At the HSE06 hybrid DFT level, Cu2ZnSnSe3S (space group P1) shows a magnetic moment per atom of 0.00 μB per atom.
According to r2SCAN meta-GGA, Co2Ni2CuBe2 (space group I4/mmm) (remark: the magnetic order is undecided) has a magnetic moment per atom of 0.47 μB per atom.
According to r²SCAN+rVV10, PbIn2S4 (space group Fd-3m) has a magnetic moment per atom of 0.00 μB per atom.
According to r²SCAN+rVV10, NaOsCl6 (space group R-3) has a magnetic moment per atom of 0.00 μB per atom.
At the r²SCAN+rVV10 level, lead sulfide (space group Cmcm) shows a magnetic moment per atom of 0.00 μB per atom.
According to r2SCAN meta-GGA, Ca2PbH2 (space group I4/mmm) has a magnetic moment per atom of 0.00 μB per atom.
According to r2SCAN meta-GGA, Na5(HPO4)(PO4) (space group Pm) has a magnetic moment per atom of 0.00 μB per atom.
At the r2SCAN meta-GGA level, ThIrAu (space group P4/nmm) shows a magnetic moment per atom of 0.00 μB per atom.
According to r2SCAN meta-GGA, MgCo4BeSi2 (space group P4/mmm) has a magnetic moment per atom of 0.00 μB per atom.
At the vdW-DF3-opt2 level, scandium oxychloride (space group R-3m) shows a magnetic moment per atom of 0.00 μB per atom.
At the r2SCAN meta-GGA level, Ca4Hg3Zn4F18 (space group P-1) shows a magnetic moment per atom of 0.00 μB per atom.
According to r²SCAN+rVV10, YAgSe2 (space group P-3m1) has a magnetic moment per atom of 0.00 μB per atom.
At the DFT (PBEsol) level, MgRh4Al3 (space group P4/mmm) shows a magnetic moment per atom of 0.00 μB per atom.
According to r2SCAN meta-GGA, NaAgS (space group P4/nmm) has a magnetic moment per atom of 0.00 μB per atom.
At the r2SCAN meta-GGA level, PbCdF4 (space group P4/mmm) shows a magnetic moment per atom of 0.00 μB per atom.
At the r2SCAN meta-GGA level, Li2Ni4AlSi (space group P4/mmm) shows a magnetic moment per atom of 0.00 μB per atom.
According to r2SCAN meta-GGA, ScAlN2 (space group Pmc21) has a magnetic moment per atom of 0.00 μB per atom.
According to r2SCAN meta-GGA, M'-lutetium tantalate has a magnetic moment per atom of 0.00 μB per atom.
At the DFT (PBE) level, Sc3Zr2Bi3 (space group P63/mcm) shows a magnetic moment per atom of 0.00 μB per atom.
At the r²SCAN+rVV10 level, GeBrF (space group Pnma) shows a magnetic moment per atom of 0.00 μB per atom.
According to DFT (PBEsol), PtRhO2 (space group R-3m) has a magnetic moment per atom of 0.00 μB per atom.
According to r2SCAN meta-GGA, BaZnSi2O6 (space group Pmmm) has a magnetic moment per atom of 0.00 μB per atom.
At the r2SCAN meta-GGA level, uranyl metavanadate (space group Pmmn) shows a magnetic moment per atom of 0.00 μB per atom.
At the r2SCAN meta-GGA level, Pd2CdIn (space group Fm-3m) shows a magnetic moment per atom of 0.00 μB per atom.
According to r²SCANh, Cs3CuPdS4 (space group Cmc21) has a magnetic moment per atom of 0.00 μB per atom.
At the r²SCAN+rVV10 level, Ca4F7 (space group Immm) shows a magnetic moment per atom of 0.00 μB per atom.
According to r2SCAN meta-GGA, lithium potassium tungstate (space group Cc) has a magnetic moment per atom of 0.00 μB per atom.
At the r2SCAN meta-GGA level, Sc2RuPd (space group Fm-3m) shows a magnetic moment per atom of 0.00 μB per atom.
At the r²SCAN+rVV10 level, wurtzite-stannite copper zinc germanium sulfide shows a magnetic moment per atom of 0.00 μB per atom.
According to r2SCAN meta-GGA, MgPt2Ga (space group P4/mmm) has a magnetic moment per atom of 0.00 μB per atom.
According to r2SCAN meta-GGA, ScVNi6 (space group P63/mmc) has a magnetic moment per atom of 0.02 μB per atom.
At the r²SCAN+rVV10 level, Ta2BS2 (space group R-3m) shows a magnetic moment per atom of 0.00 μB per atom.